{"formula": "Sc2Cl3", "sg": "No. 12", "xc": "r2SCAN+rVV10", "min. optical phonon freq. [cm⁻¹]": 99, "ω_max(Γ) with LO–TO splitting [cm⁻¹]": 332}
{"formula": "Ag2PbSnTe3", "sg": "No. 62", "xc": "r2SCAN+rVV10", "min. optical phonon freq. [cm⁻¹]": -33, "ω_max(Γ) with LO–TO splitting [cm⁻¹]": 175}
{"formula": "Na2ZrBr6", "sg": "No. 162", "xc": "r2SCAN+rVV10", "min. optical phonon freq. [cm⁻¹]": 22, "ω_max(Γ) with LO–TO splitting [cm⁻¹]": 267, "total width of the hyperbolic bands [cm⁻¹]": 57}
{"formula": "Sc(SCN)Cl2", "sg": "No. 2", "xc": "r2SCAN+D4", "min. optical phonon freq. [cm⁻¹]": 60, "ω_max(Γ) with LO–TO splitting [cm⁻¹]": 2180, "total width of the hyperbolic bands [cm⁻¹]": 232, "wavenumber of the lowest infrared-active vibration [cm⁻¹]": 124}
{"formula": "NaOH", "sg": "P21/c", "xc": "r2SCAN+rVV10", "min. optical phonon freq. [cm⁻¹]": 92, "ω_max(Γ) with LO–TO splitting [cm⁻¹]": 3656, "in-phase vibration frequency of Na and its periodic replicas [cm⁻¹]": 213}
{"formula": "Na5SbS4Cl2", "sg": "No. 38", "xc": "r2SCAN+rVV10", "min. optical phonon freq. [cm⁻¹]": 72, "ω_max(Γ) with LO–TO splitting [cm⁻¹]": 401, "in-phase vibration frequency of Na and its periodic replicas [cm⁻¹]": 167}
{"formula": "Pr2SiO4(CN2)", "sg": "No. 2", "xc": "r2SCAN+rVV10", "min. optical phonon freq. [cm⁻¹]": 59, "ω_max(Γ) with LO–TO splitting [cm⁻¹]": 2133, "total width of the hyperbolic bands [cm⁻¹]": 519, "wavenumber of the lowest infrared-active vibration [cm⁻¹]": 102}
{"formula": "KPb3SbTe5", "sg": "No. 160", "xc": "r2SCAN+rVV10", "min. optical phonon freq. [cm⁻¹]": 26, "ω_max(Γ) with LO–TO splitting [cm⁻¹]": 160}
{"formula": "Zr(OH)2F2·5H2O", "sg": "No. 2", "xc": "r2SCAN+rVV10", "min. optical phonon freq. [cm⁻¹]": 69, "ω_max(Γ) with LO–TO splitting [cm⁻¹]": 3767}
{"formula": "SnO", "sg": "No. 31", "xc": "r2SCAN+rVV10", "min. optical phonon freq. [cm⁻¹]": 103, "ω_max(Γ) with LO–TO splitting [cm⁻¹]": 629, "total width of the hyperbolic bands [cm⁻¹]": 310}
{"formula": "Li3ICl6", "sg": "No. 2", "xc": "r2SCAN+D4", "min. optical phonon freq. [cm⁻¹]": 41, "ω_max(Γ) with LO–TO splitting [cm⁻¹]": 402, "total width of the hyperbolic bands [cm⁻¹]": 273, "wavenumber of the lowest infrared-active vibration [cm⁻¹]": 41}
{"formula": "BaMgB2O5", "sg": "C2", "xc": "r2SCAN+rVV10", "min. optical phonon freq. [cm⁻¹]": 119, "ω_max(Γ) with LO–TO splitting [cm⁻¹]": 1489, "total width of the hyperbolic bands [cm⁻¹]": 551}
{"formula": "NaCl", "xc": "r2SCAN+rVV10", "min. optical phonon freq. [cm⁻¹]": 184, "ω_max(Γ) with LO–TO splitting [cm⁻¹]": 269, "in-phase vibration frequency of Na and its periodic replicas [cm⁻¹]": 168}
{"formula": "Ta2B2O7(C2O4)", "sg": "No. 8", "xc": "r2SCAN+rVV10", "min. optical phonon freq. [cm⁻¹]": 46, "ω_max(Γ) with LO–TO splitting [cm⁻¹]": 1788, "total width of the hyperbolic bands [cm⁻¹]": 781, "wavenumber of the lowest infrared-active vibration [cm⁻¹]": 53}
{"formula": "ordered TaO2I0.5Br0.5", "sg": "No. 38", "xc": "r2SCAN+rVV10", "min. optical phonon freq. [cm⁻¹]": 44, "ω_max(Γ) with LO–TO splitting [cm⁻¹]": 839, "total width of the hyperbolic bands [cm⁻¹]": 532}
{"formula": "HfCl4", "sg": "P2/c", "xc": "r2SCAN+rVV10", "min. optical phonon freq. [cm⁻¹]": 43, "ω_max(Γ) with LO–TO splitting [cm⁻¹]": 399}
{"formula": "TaH", "sg": "No. 131", "xc": "DFT (r2SCAN)", "min. optical phonon freq. [cm⁻¹]": 138, "maximum phonon frequency ω_max at the Gamma point (no NAC) [cm⁻¹]": 1693, "H Einstein frequency (other atoms held fixed) [cm⁻¹]": 1398}
{"formula": "K2BeSe2", "sg": "Ibam", "xc": "r2SCAN+rVV10", "min. optical phonon freq. [cm⁻¹]": 72, "ω_max(Γ) with LO–TO splitting [cm⁻¹]": 485, "total width of the hyperbolic bands [cm⁻¹]": 169}
{"formula": "TlCaBr3", "sg": "No. 63", "xc": "r2SCAN+rVV10", "min. optical phonon freq. [cm⁻¹]": 29, "maximum vibrational wavenumber [cm⁻¹]": 246}
{"formula": "ordered NaAu4In0.5Al3.5", "sg": "No. 5", "xc": "DFT (r2SCAN)", "min. optical phonon freq. [cm⁻¹]": 17, "maximum phonon frequency ω_max at the Gamma point (no NAC) [cm⁻¹]": 389, "in-phase vibration frequency of Na and its periodic replicas [cm⁻¹]": 79}
{"formula": "Li2SrNF", "sg": "Cmcm", "xc": "r2SCAN+rVV10", "min. optical phonon freq. [cm⁻¹]": 93, "ω_max(Γ) with LO–TO splitting [cm⁻¹]": 607, "total width of the hyperbolic bands [cm⁻¹]": 336}
{"formula": "BaBeB2O5", "sg": "No. 5", "xc": "r2SCAN+rVV10", "min. optical phonon freq. [cm⁻¹]": 109, "ω_max(Γ) with LO–TO splitting [cm⁻¹]": 1504, "total width of the hyperbolic bands [cm⁻¹]": 506}
{"formula": "KVBr6", "sg": "No. 15", "xc": "r2SCAN+rVV10", "min. optical phonon freq. [cm⁻¹]": 21, "ω_max(Γ) with LO–TO splitting [cm⁻¹]": 280, "in-phase vibration frequency of K and its periodic replicas [cm⁻¹]": 73}
{"formula": "CaTaVO6", "sg": "No. 8", "xc": "r2SCAN+rVV10", "min. optical phonon freq. [cm⁻¹]": -87, "ω_max(Γ) with LO–TO splitting [cm⁻¹]": 953}
{"formula": "ScVO4", "sg": "No. 13", "xc": "r2SCAN+rVV10", "min. optical phonon freq. [cm⁻¹]": 94, "ω_max(Γ) with LO–TO splitting [cm⁻¹]": 916}
{"formula": "AgSb5S8", "sg": "No. 2", "xc": "r2SCAN+rVV10", "min. optical phonon freq. [cm⁻¹]": 19, "ω_max(Γ) with LO–TO splitting [cm⁻¹]": 337}
{"formula": "Ta10Rh5H4", "sg": "P42/mnm", "xc": "r2SCAN+rVV10", "min. optical phonon freq. [cm⁻¹]": 49, "maximum phonon frequency ω_max at the Gamma point (no NAC) [cm⁻¹]": 1667, "in-phase vibration frequency of H and its periodic replicas [cm⁻¹]": 1378}
{"formula": "KPb2SbTe4", "sg": "P63/mmc", "xc": "r2SCAN+rVV10", "min. optical phonon freq. [cm⁻¹]": 15, "ω_max(Γ) with LO–TO splitting [cm⁻¹]": 158}
{"formula": "YBi2O4I", "sg": "No. 123", "xc": "r2SCAN+rVV10", "min. optical phonon freq. [cm⁻¹]": 60, "ω_max(Γ) with LO–TO splitting [cm⁻¹]": 538, "total width of the hyperbolic bands [cm⁻¹]": 225}
{"formula": "PbAl2I2Br6", "sg": "No. 12", "xc": "r2SCAN+rVV10", "min. optical phonon freq. [cm⁻¹]": 15, "ω_max(Γ) with LO–TO splitting [cm⁻¹]": 416, "total width of the hyperbolic bands [cm⁻¹]": 108, "wavenumber of the lowest infrared-active vibration [cm⁻¹]": 15}
{"formula": "Al(SCN)Cl2", "sg": "No. 6", "xc": "r2SCAN+rVV10", "min. optical phonon freq. [cm⁻¹]": 71, "ω_max(Γ) with LO–TO splitting [cm⁻¹]": 2179, "total width of the hyperbolic bands [cm⁻¹]": 325, "wavenumber of the lowest infrared-active vibration [cm⁻¹]": 150}
{"formula": "CsSnCl3", "sg": "R3m", "xc": "r2SCAN+rVV10", "min. optical phonon freq. [cm⁻¹]": 30, "ω_max(Γ) with LO–TO splitting [cm⁻¹]": 240, "in-phase vibration frequency of Cs and its periodic replicas [cm⁻¹]": 32}